Q: What does transition-state theory on optB88-vdW//r2SCAN+rVV10 give for the reaction O-H* + Ru(EtCp)2 → O-Ru(EtCp)* + EtCpH (Ru(EtCp)2 = bis(ethylcyclopentadienyl)ruthenium) at a full inhibitor layer of (dimethylamino)trimethylsilane (bound by SiMe3(NMe2) + H* → SiC3H9* + C2H7N; 0.7 per nm²) on methylated a-SiO2 (SiOCH model) with 2.8 Si-CH3 and 1.4 OH per nm² (1.45 nm² cell, gas at 10 Pa) (remark: not checked against measurements; one patch of a glass that a learned potential made; the slab may have a lower form; with estimated vibrations)?
A: The activation energy of the reaction from the adsorbed state, from the local Arrhenius slope at 250 °C is 2.22 eV, the log k (base 10, k in s⁻¹) for the surface reaction from the adsorbed state at 250 °C is -8.2, the log kb (base 10, backward reaction, s⁻¹) at 250 °C is 7.6, the Arrhenius activation energy for product desorption into the gas phase at 250 °C is 1.38 eV, the log10(k_des/s⁻¹) of the gaseous product at 250 °C is 5.9 and the log10 of the reaction probability at 250 °C is -19.7.

Q: What does transition-state theory on rev-vdW-DF2//r2SCAN+rVV10 give for the reaction imidazole → N2C3H3* + H* (by N-H scission, opening one of the surface's Si-N bonds) on NH2/NH-terminated amorphous Si3N4 (4.3 NH2/nm², 4.3 NH/nm²) (1.16 nm² cell, gas at 10 Pa) (remark: this method missed its lab check on sticking probabilities; its edge-sharing tetrahedra may be unusually reactive; one patch of a glass that a learned potential made; the slab has a lower form)?
A: The activation energy of the reaction from the adsorbed state, from the local Arrhenius slope at 250 °C is 0.96 eV, the log k (base 10, k in s⁻¹) for the surface reaction from the adsorbed state at 250 °C is 3.2, the log kb (base 10, backward reaction, s⁻¹) at 250 °C is 5.6 and the lg(rf / s⁻¹) per site, reverse reaction excluded, T = 250 °C is -1.9.

Task: estimate the transition-state theory on optB88-vdW//r2SCAN+rVV10 result for the reaction O-H* + HfCp2Cl2 → O-Hf(C5H5)2Cl* + HCl (HfCp2Cl2 = dichlorobis(cyclopentadienyl)hafnium) at a full inhibitor layer of (dimethylamino)trimethylsilane (bound by SiMe3(NMe2) + H* → SiC3H9* + C2H7N; 2.5 per nm²), less one molecule per cell, on a-HfO2 with an OH site density of 6.7 sites/nm² (1.19 nm² cell, gas at 10 Pa) (remark: not checked against measurements; from a constrained structure, not a true saddle; one patch of a glass that a learned potential made; with estimated vibrations).
Answer: activation energy of the reaction from the adsorbed state, from the local Arrhenius slope at 250 °C 1.51 eV, log k (base 10, k in s⁻¹) for the surface reaction from the adsorbed state at 250 °C -1.1 and log10 of the reaction probability at 250 °C -7.3

Task: estimate the transition-state theory on ωB97M-V//r2SCAN+rVV10 result for the reaction O-H* + Ru(tmm)(CO)3 → O-Ru(CO)3(tmm·H)* (Ru(tmm)(CO)3 = tricarbonyl(trimethylenemethane)ruthenium) at a full inhibitor layer of (dimethylamino)trimethylsilane (bound by SiMe3(NMe2) + H* → SiC3H9* + C2H7N; 2.7 per nm²), less one molecule per cell, on a-Al2O3 with an OH site density of 7.2 sites/nm² (1.11 nm² cell, gas at 10 Pa) (remark: not checked against measurements; one patch of a glass that a learned potential made; the slab has a lower form; with estimated vibrations).
Answer: activation energy of the reaction from the adsorbed state, from the local Arrhenius slope at 250 °C 1.44 eV, log k (base 10, k in s⁻¹) for the surface reaction from the adsorbed state at 250 °C -1.5, log kb (base 10, backward reaction, s⁻¹) at 250 °C 0.7 and lg(rf / s⁻¹) per site, reverse reaction excluded, T = 250 °C -7.8

Task: estimate the transition-state theory on r2SCAN+rVV10 result for the reaction MoCp2H2 → MoH(C5H5)2* + H* (MoCp2H2 = bis(cyclopentadienyl)dihydridomolybdenum) on bare tungsten(110) (1.13 nm² cell, gas at 10 Pa) (remark: this method missed its lab check on sticking probabilities; the adsorbed molecule has a nearly broken bond).
Answer: activation energy of the reaction from the adsorbed state, from the local Arrhenius slope at 250 °C 0.38 eV, log10 of the attempt frequency for reaction from the adsorbed state in s⁻¹ at 250 °C 13.7 and log k (base 10, k in s⁻¹) for the surface reaction from the adsorbed state at 250 °C 10.0

Q: What does transition-state theory on r2SCAN+rVV10 give for the reaction Hf(NEtMe)4 → C12H31HfN4* + H* (by C-H scission; Hf(NEtMe)4 = tetrakis(ethylmethylamido)hafnium) at a full inhibitor layer of butylphosphonic acid (bound by BuPO3H2 → PC4H10O3* + ½ H2; 5.4 per nm²) on bare copper(111) (1.48 nm² cell, gas at 10 Pa) (remark: not checked against measurements; a surface atom is drawn up, over an unknown barrier; from a constrained structure, not a true saddle; with estimated vibrations)?
A: The activation energy of the reaction from the adsorbed state, from the local Arrhenius slope at 250 °C is 4.02 eV, the log10 of the attempt frequency for reaction from the adsorbed state in s⁻¹ at 250 °C is 12.4, the log k (base 10, k in s⁻¹) for the surface reaction from the adsorbed state at 250 °C is -26.3 and the log10 of the reaction probability at 250 °C is -42.1.

Q: What does transition-state theory on rev-vdW-DF2//r2SCAN+rVV10 give for the reaction [C2H3O2]* + MoO2Cl2 → Cl* + [C2H3O2]MoO2Cl* at a full inhibitor layer of acetic acid (bound by AcOH → C2H3O2* + ½ H2; 7.6 per nm²), less one molecule per cell, on bare Ru(0001) (1.57 nm² cell, gas at 10 Pa) (remark: not checked against measurements; from a constrained structure, not a true saddle; the adsorbed precursor is ionized, so this holds only at about one per cell; the top may be a constrained point on the way into the layer; with estimated vibrations)?
A: The activation energy of the reaction from the adsorbed state, from the local Arrhenius slope at 400 °C is 0.31 eV, the log k (base 10, k in s⁻¹) for the surface reaction from the adsorbed state at 400 °C is 9.9 and the lg(rf / s⁻¹) per site, reverse reaction excluded, T = 400 °C is 1.2.

Q: What does transition-state theory on rev-vdW-DF2//r2SCAN+rVV10 give for the reaction N-H* + SiMe3(NMe2) → N-SiMe3* + HNMe2 (SiMe3(NMe2) = (dimethylamino)trimethylsilane) on AlN(0001) slab in which three of every four top aluminum atoms carry NH2 and the fourth carries NH3 (1.00 nm² cell, gas at 10 Pa) (remark: this method missed its lab check on sticking probabilities; a lower path may exist; the polar slab has an unscreened field)?
A: The activation energy of the reaction from the adsorbed state, from the local Arrhenius slope at 250 °C is 2.66 eV, the log k (base 10, k in s⁻¹) for the surface reaction from the adsorbed state at 250 °C is -15.7, the log kb (base 10, backward reaction, s⁻¹) at 250 °C is -7.6 and the log10 of the reaction probability at 250 °C is -28.8.

Task: estimate the transition-state theory on rev-vdW-DF2//r2SCAN+rVV10 result for the reaction MoO2(acac)2 → C10H13MoO6* + H* (by C-H scission; MoO2(acac)2 = bis(acetylacetonato)dioxomolybdenum) at a full inhibitor layer of (dimethylamino)trimethylsilane (bound by SiMe3(NMe2) → SiC5H14N* + ½ H2; 2.0 per nm²) on bare Mo(110) (1.54 nm² cell, gas at 10 Pa) (remark: not checked against measurements; a higher saddle may lie on the way; an unconfirmed saddle; the inhibitors move aside, over an unknown barrier; with estimated vibrations).
Answer: activation energy of the reaction from the adsorbed state, from the local Arrhenius slope at 250 °C 0.28 eV, log k (base 10, k in s⁻¹) for the surface reaction from the adsorbed state at 250 °C 10.4, log kb (base 10, backward reaction, s⁻¹) at 250 °C -6.1 and log10 of the reaction probability at 250 °C 0.0

Task: estimate the transition-state theory on r2SCAN+rVV10 result for the reaction O-H* + Hf(NMe2)4 → O-Hf(NMe2)3* + HNMe2 (Hf(NMe2)4 = tetrakis(dimethylamido)hafnium) at a full inhibitor layer of aniline (bound by aniline + OH* → C6H6N* + H2O; 4.2 per nm²), less one molecule per cell, on Cu2O(100) with 5.6×10¹⁴ cm⁻² bridging OH (copper native oxide model) (1.43 nm² cell, gas at 10 Pa) (remark: not checked against measurements; with estimated vibrations).
Answer: activation energy of the reaction from the adsorbed state, from the local Arrhenius slope at 250 °C 1.44 eV, log10 of the attempt frequency for reaction from the adsorbed state in s⁻¹ at 250 °C 8.8, log k (base 10, k in s⁻¹) for the surface reaction from the adsorbed state at 250 °C -5.1, log kb (base 10, backward reaction, s⁻¹) at 250 °C 8.1 and log10 of the reaction probability at 250 °C -16.4

Task: estimate the transition-state theory on r2SCAN+rVV10 result for the reaction O-H* + MoO2Cl2 → O-MoO2Cl* + HCl at a full inhibitor layer of butanethiol (bound by BuSH + OH* → C4H9S* + H2O; 2.7 per nm²) on a-TiO2 with an OH site density of 4.1 sites/nm² (1.46 nm² cell, gas at 10 Pa) (remark: not checked against measurements; an unconfirmed saddle; one patch of a glass that a learned potential made; with estimated vibrations).
Answer: activation energy of the reaction from the adsorbed state, from the local Arrhenius slope at 400 °C 0.72 eV, log10 of the attempt frequency for reaction from the adsorbed state in s⁻¹ at 400 °C 13.2, log k (base 10, k in s⁻¹) for the surface reaction from the adsorbed state at 400 °C 7.8, log kb (base 10, backward reaction, s⁻¹) at 400 °C 12.7 and log10 of the reaction probability at 400 °C -0.5

Q: What does transition-state theory on rev-vdW-DF2//r2SCAN+rVV10 give for the reaction O-H* + Ru(tmm)(CO)3 → O-Ru(CO)3(tmm·H)* (Ru(tmm)(CO)3 = tricarbonyl(trimethylenemethane)ruthenium) at a full inhibitor layer of trimethoxy(propyl)silane (bound by Si(nPr)(OMe)3 + H* → SiC5H13O2* + CH4O; 2.3 per nm²) on hydroxylated m-ZrO2(-111) slab carrying 4.5 bridging OH per nm² (1.33 nm² cell, gas at 10 Pa) (remark: not checked against measurements; from a constrained structure, not a true saddle; with estimated vibrations)?
A: The activation energy of the reaction from the adsorbed state, from the local Arrhenius slope at 250 °C is 3.72 eV, the log k (base 10, k in s⁻¹) for the surface reaction from the adsorbed state at 250 °C is -22.7 and the log10 of the reaction probability at 250 °C is -37.5.

Task: estimate the transition-state theory on optB88-vdW//r2SCAN+rVV10 result for the reaction MoCl5 → MoCl4* + Cl* at a full inhibitor layer of trimethoxy(propyl)silane (bound by Si(nPr)(OMe)3 → SiC5H13O2* + CH3O*; 1.3 per nm²), less one molecule per cell, on bare C54-phase TiSi2(001) (1.57 nm² cell, gas at 10 Pa) (remark: not checked against measurements; from a constrained structure, not a true saddle; the slab has a lower form; with estimated vibrations).
Answer: activation energy of the reaction from the adsorbed state, from the local Arrhenius slope at 400 °C 0.17 eV, log k (base 10, k in s⁻¹) for the surface reaction from the adsorbed state at 400 °C 12.0, log kb (base 10, backward reaction, s⁻¹) at 400 °C 9.1 and lg(rf / s⁻¹) per site, reverse reaction excluded, T = 400 °C 4.1

Q: What does transition-state theory on r2SCAN+rVV10 give for the reaction MoHOBr2* + H2 → MoH2OBr* + HBr on Si(100)-(2×1), with one H on each dimer atom, carrying the product of MoO2Br2 → MoOBr2(H)* + O* (with what it took from the surface in brackets) (1.18 nm² cell, gas at 10 Pa) (remark: not checked against measurements)?
A: The activation energy of the reaction from the adsorbed state, from the local Arrhenius slope at 250 °C is 0.77 eV, the log10 of the attempt frequency for reaction from the adsorbed state in s⁻¹ at 250 °C is 9.7, the log k (base 10, k in s⁻¹) for the surface reaction from the adsorbed state at 250 °C is 2.2, the log kb (base 10, backward reaction, s⁻¹) at 250 °C is 9.4 and the log10 of the reaction probability at 250 °C is -10.3.

Q: What does transition-state theory on HSE06-D3(BJ)//r2SCAN+rVV10 give for the reaction O-H* + MoO2Cl2 → O-MoO2Cl* + HCl at a full inhibitor layer of (dimethylamino)trimethylsilane (bound by SiMe3(NMe2) + H* → SiC3H9* + C2H7N; 3.9 per nm²) on a-Ta2O5 with an OH site density of 4.7 sites/nm² (1.27 nm² cell, gas at 10 Pa) (remark: not checked against measurements; from a constrained structure, not a true saddle; one patch of a glass that a learned potential made; the constraint may raise the top; the slab has a lower form; the true top may be higher; with estimated vibrations)?
A: The activation energy of the reaction from the adsorbed state, from the local Arrhenius slope at 400 °C is 2.49 eV, the log k (base 10, k in s⁻¹) for the surface reaction from the adsorbed state at 400 °C is -7.8 and the log10 of the reaction probability at 400 °C is -21.3.